| Formula | Symmetry | System | Method | Remark | Result |
|---|---|---|---|---|---|
| CoSi | P213 | free-standing 1.1 nm thick (100) film, 20 atomic layers, both faces Co/Si-terminated and cut 0.87 Å above the next Co/Si layer, with 5.2 N atoms/nm² adsorbed in an ordered layer on the top face, 300 K, current along the more conductive in-plane <100> axis | RPBE on rescaled r2SCAN geometries | not checked against measurements; functionals differ widely on its moments | ballistic conductance divided by width (Gb/W) 3.08 G₀/nm; Sharvin conductance per unit cross section GSh/A 0.214 ×10¹⁵ S/m²; ratio of ballistic conductance per cross-sectional area to that of the bulk 2.84; electrical conductivity normalized to the bulk value for the same constant relaxation time 2.47; majority-spin ballistic conductance fraction G_maj/(G_maj + G_min) 56 %; ballistic conductance relative to the clean film along the same crystal direction 0.772 |
| non-crystalline In-Zn oxide of metal composition In:Zn = 5:1 | - | Zn atom (bonded to 4 O; 3.56 Å from the defect) at an O vacancy (charge +2; the missing O was bonded to 4 In; nearest metals In at 1.8 Å, In at 2.4 Å, In at 2.9 Å, In at 3.0 Å and Zn at 3.2 Å) | LAK on r2SCAN geometries | such values missed their lab check; a learned potential made the glass | ⁶⁷Zn quadrupole coupling constant (C_Q) 13.0 MHz |
| adsorbate-free Ge(100) with buckled Ge-Ge dimers in a p(2×2) arrangement | - | surface Ge atom (bonded to H and 3 Ge; 0.5 Å below the adsorbate-free surface's top heavy atom) beside the adsorbed product of the step H2O → OH* + H* (H2O dissociates at a bond to H), adsorbate coverage of 0.78 per nm² | PBEsol ΔSCF on r2SCAN+rVV10 geometries | a 3p hole stands in for the 3d one; the product may have lower forms | Ge 3d5/2 BE (vs. E_vac of the adsorbate-free surface, one-point calibration to experiment) 33.84 eV; ΔEB(Ge 3d5/2) relative to the substrate line 0.01 eV |
| AlSb (F-43m) with C on 6.25% of the Sb sites (1.1×10²¹ cm⁻³) | - | periodic array of neutral dopants, at the undoped r2SCAN+rVV10 lattice, no spin-orbit coupling | TASK on r2SCAN geometries | not checked against measurements | distance of EF below the VB edge 0.221 eV; CBM position above EF 2.136 eV |
| α-germanium(II) selenide | Pnma | Ni at an interstitial site (Ni_{i}) | HSE06 hybrid DFT | a lower state may be missing; this method missed its lab check on levels | classical nonradiative hole-trapping barrier (defect charge 0 before capture) 0.13 eV |
| HCOOH* → CHOH* + O* on Ru(10-15) precovered with 1.2 dmbd nm⁻² | - | 1.69 nm² cell, dmbd: 2,3-dimethylbutadiene | optB88-vdW//rev-vdW-DF2 | the same calculation in rev-vdW-DF2 missed its lab check on clean surfaces' barriers | reverse reaction barrier with respect to separately adsorbed products 1.48 eV |
| a shorted capacitor of polar (Pca21) Hf0.5Zr0.5O2 (001) between W(110) electrodes | - | 8 cation planes thick, ordered alloy, bcc W strained to fit the film, abrupt single-domain model, polarization counted from cubic fluorite, with 1/6 O removed for each outermost cation at its top interface, at the top electrode | r2SCAN+rVV10 | this method missed its lab check; includes any change in the interface's bonding | n-type SBH difference between polarization states (away from minus toward the electrode) -0.38 eV; eff. screening length -0.028 Å |
| wurtzite GaN | P63mc | Li on Ga's site next to interstitial H, in its lowest form at each charge | HSE06 hybrid DFT | not checked against measurements | formation enthalpy change ΔHf of the defect (q = -1, EF = E_VBM) at -1.5% hydrostatic volumetric strain 68 meV; formation enthalpy change ΔHf of the defect (q = -1, EF = E_VBM) at +1.5% hydrostatic volumetric strain -75 meV; ΔE_form (-2% biaxial strain, (001) plane, q = -1, EF at VBM) 46 meV; ΔE_form (+2% biaxial strain, (001) plane, q = -1, EF at VBM) -240 meV; change in defect formation energy at -1% strain under uniaxial stress along [100] for charge state -1, most favorable orientation, Fermi level at the VBM -28 meV; change in defect formation energy at +1% strain under uniaxial stress along [100] for charge state -1, most favorable orientation, Fermi level at the VBM -52 meV |
| fluorinated monoclinic HfO2(-111), with 18.3 F per nm² | - | one impact of a neutral 25 eV Xe atom, incident along the normal, aimed at a point 0.1 Å from the highest Hf atom, on a line that passes 0.54 Å from F 1.8 Å above the top and 0.10 Å from Hf at the top, slab at 0 K | r2SCAN+rVV10 on r2SCAN geometries | not checked against measurements; one trajectory, not a mean | lasting change in total energy on going from the undisturbed target and free incident particle to the relaxed target plus any departed particles at rest 1.28 eV |
| amorphous In-Ga oxide (In:Ga = 1:5) | - | O atom (bonded to 3 Ga; 2.83 Å from the defect) at interstitial H (charge -1; as H on metal; nearest metals Ga at 1.5 Å, Ga at 3.0 Å, Ga at 3.0 Å, Ga at 3.2 Å and Ga at 3.3 Å) | r2SCAN meta-GGA | such values missed their lab check; a learned potential made the glass; usually not the lowest form at this charge | ¹⁷O quadrupole coupling C_Q (eQV_zz/h) 3.39 MHz; EFG asymmetry parameter η 0.56 |
| non-crystalline In–Ga–Zn oxide with [In]:[Ga]:[Zn] = 3:1:1 | - | O atom (bonded to 4 In; 3.40 Å from the defect) at interstitial H (charge -1; as a hydroxyl; nearest metals Ga at 2.5 Å, In at 2.6 Å, In at 2.7 Å, Zn at 2.8 Å and In at 2.8 Å) | LAK on r2SCAN geometries | such values missed their lab check; a learned potential made the glass; it may ionize in a larger cell; metals trap two of the electrons, and in HSE06 such forms are almost never as stable as charge +1 | ¹⁷O quadrupole coupling C_Q (eQV_zz/h) -2.30 MHz |
| cubic boron nitride | - | Be–Be complex (BeB–BeB), charge -1, spin 1/2, about C2v symmetry, nucleus: Be with 4 N at 1.63 to 1.69 Å, part of the defect, 1.69 Å from the atom with the most spin, mean of 2 alike | HSE06 hybrid DFT | - | isotropic hyperfine coupling constant for ⁹Be 3.31 MHz; dipolar hyperfine coupling constant T of ⁹Be (A∥ = a_iso + 2T) -1.63 MHz; beryllium-9 nuclear quadrupole coupling constant (NQCC) 0.77 MHz; EFG asymmetry parameter η 0.54; integrated spin magnetization in the atom's Voronoi volume 0.026 electrons; s-orbital spin population in the atom's PAW sphere -0.002 electrons |